At the HSE06+D3(BJ) level, a substitutional arsenic impurity at the selenium site (2-fold site) in PtTeSe4 [C2/m] (1 in every 24 substituted) (remark: doubtful: it includes the strain energy of another functional's geometry) shows a ΔE_sub of 0.05 eV.
According to DFT-PBEsol, a substitutional cadmium impurity at the zinc site (next to 2 Ge and 1 Zn) in La2Zn3Ge [Pmm2] (1 in every 12 substituted) has a ΔE_sub of 0.30 eV.
According to r²SCAN+D3(BJ)-ATM, Cu substituting for Hg in Cd2HgZnS4 [Pm] (1 in 4) (remark: doubtful: it includes the strain energy of another functional's geometry) has a ΔE_sub of 0.43 eV.
According to PET-MAD-S 1.6 (machine-learned potential), ordered BeZnTe1.5S0.5 [Cm] has a mean atomic volume of 23.3 Å³/atom.
At the DFT-HSE06 level, the (001) facet of Co3Si [Cmcm] (3.6-Å-thick slab) shows a magnetization M of 1.26 μ_B/atom.
According to DFT-r2SCAN, Sr4AsP3F4 [Cm] has an avg. distance from As to its 2 NNs of 2.405 Å and an avg. distance from P to its 2 NNs of 2.287 Å.
According to r²SCAN+SOC, the (10-10) surface of VSn [P6/mmm] (12.5 Å film) has a work function of 4.18 eV.
According to DFT-r2SCAN, Pt2Cu2Al [R-3m] has a density of states within about 0.4 eV of the Fermi energy of 0.550 states/eV per atom.
At the SevenNet-0 (machine-learned potential) level, TiNbFe4 [P-3m1] shows a formation energy per atom of -0.28 eV per atom.
At the DFT-HSE06 level, the (100) facet of Na2CdTiO4 [I-4] (7.6-Å-thick slab) shows an ionization potential of 6.79 eV.
At the rVV10 level, a sheet of Bi3Sb3S4Te5 [P1] (1 layer) shows a formation energy per atom of -0.17 eV per atom.
According to DFT-PBEsol, the (010) surface of TlGaO2 [Ima2] (12.0 Å film) has an ionization potential of 4.95 eV.
According to DFT-PBEsol, the (10-10) facet of IrRh2CoAl4 [R-3m] (4.8-Å-thick slab) (remark: doubtful: this method may have relaxed the cell to another structure than the given one) has a specific surface energy of 2.55 J/m^2.
According to DFT-PBEsol, In3GaAl2As2Sb4 [P1] has a median optical transition energy of 2.976 eV and a ΔE_mix vs. Cm Ga2AlAsSb2 and Cm In2AlAsSb2 of 0.008 meV per atom.
According to rVV10, a neutral antimony-on-bismuth antisite defect (site 3 of 3) in ScBi3Sb2Te9 [P3m1] (relative to the pure elements, supercell of 45 atoms) has a formation enthalpy of 0.24 eV.
According to HSE12, an ultrathin sheet of MnGeTe3 [R-3] (number of layers: 2) (remark: doubtful: this k-mesh is coarse for a metal) has a work function of 5.44 eV.
According to r²SCAN+rVV10+SOC, a neutral missing tantalum atom in Ti3TaWC5 [R3m] (40-atom host supercell) has a density of states within about 0.4 eV of the Fermi energy of 0.254 states/eV per atom.
At the r²SCAN+SOC level, a neutral scandium-on-gallium antisite defect (site 2 of 3) in Sc4PdGa3 [Pmm2] (32-atom host supercell) shows a density of states within about 0.4 eV of the Fermi energy of 0.756 states/eV per atom.
According to MACE-MPA-0 (machine-learned potential), Ca8Pd5AuZn2 [Fmm2] has a Voigt–Reuss–Hill shear modulus of 20.47 GPa, an E_VRH of 52.85 GPa, a highest zone-center phonon frequency of the computed cell of 178.6 cm^-1, a ΔE_mix vs. Pmm2 Ca4Au3Zn and Pmm2 Ca4Pd3Zn of -4.587 meV per atom, a Poisson's ratio (Voigt–Reuss–Hill average) of 0.291 and a longitudinal wave velocity of the polycrystalline aggregate of 3.755 km/s.
According to DFT-PBEsol, La2Ni3Ge [P-6m2] has a density of states within about 0.2 eV of the Fermi energy of 0.678 states/eV per atom, a Voigt–Reuss–Hill shear modulus of 28.54 GPa, an E_VRH of 77.96 GPa, an elastic modulus C11 of 149.4 GPa, an elastic modulus C12 of 103.6 GPa and an elastic modulus C13 of 65.90 GPa.
When Ga0.8Al0.2As (alloy, F-43m) is measured, the band gap is 1.7 eV (film, host layers of quantum well solar cell). According to DFT-PBEsol, the (100) facet of ordered Ga0.8Al0.2As [I-4] (13.5-Å-thick slab) has a calculated lowest direct bandgap of 1.033 eV.
At the SevenNet-0 (machine-learned potential) level, Fe substituting for Sc in Sc4C3 [I-43d] (1 in 16) shows a ΔE_sub of 0.66 eV.
According to HISS, AgIn4Bi [Pm] has a density of states within about 0.4 eV of the Fermi energy of 0.353 states/eV per atom.
At the r²SCAN+SOC level, a neutral Ca vacancy in CsCl-type CaPd [Pm-3m] (32-atom cell, Ca-rich) (remark: doubtful: it includes the strain energy of another functional's geometry) shows a formation enthalpy of 2.81 eV.
At the r²SCAN+D3(BJ) level, an ultrathin sheet of AlCl3 (aluminum trichloride) [R-3] (1L) shows an ionization potential of 8.29 eV.
At the rMS-RPBEl level, the (110) facet of LaYInGa [F-43m] (10.5-Å-thick slab) shows a density of states within about 0.2 eV of the Fermi energy of 0.719 states/eV per atom.
At the EAM (force field) level, the (001) facet of Fe2Co [Fmmm] (17.8-Å-thick slab) shows a specific surface energy of 1.53 J/m^2.
At the DFT-PBEsol level, the (110) facet of Ta2WAl [P4/mmm] (4.7-Å-thick slab) shows a density of states within about 0.2 eV of the Fermi energy of 0.863 states/eV per atom.
At the SOGGA level, the (100) facet of WRh3 [I4/mmm] (3.8-Å-thick slab) shows a density of states within about 0.2 eV of the Fermi energy of 1.349 states/eV per atom.
According to rev-vdW-DF2, a substitutional carbon impurity at the nitrogen site (site 4 of 4) in Ta3W4N7 [P-6m2] (x_C = 14.3%) has a density of states within about 0.4 eV of the Fermi energy of 0.334 states/eV per atom.
According to HISS, the (110) facet of Co3Pt4Cu [P4/mmm] (9.5-Å-thick slab) (remark: doubtful: the cells may be in different spin or electronic states, so their differences needn't come from the stated change) has a work function of 4.85 eV.
At the DFT-HSE06 level, Ag2HgSiS3Te [Cm] shows a shortest nearest-neighbor distance of 2.130 Å.